{"compound": "Y3IrO6", "space_group": "R-3", "system": "Zn on Ir's site", "method": "the study of a defect (r²SCAN, against HSE06's band edges, with one trapped carrier's self-interaction removed)", "energy of formation of the defect with the Fermi energy at the gap centre, in the growth limit that favours it [eV]": -1.49}
{"compound": "ordered Bi2Se0.5S2.5", "space_group": "C2/m", "system": "Br_i center", "method": "the study of a defect (r²SCAN+rVV10, against HSE06's band edges)", "energy of formation of the defect with the Fermi energy at the gap centre, in the growth limit that favours it [eV]": 0.40, "ΔEf of the interstitial (EF at mid-gap, μ of the pure element) [eV]": -0.68}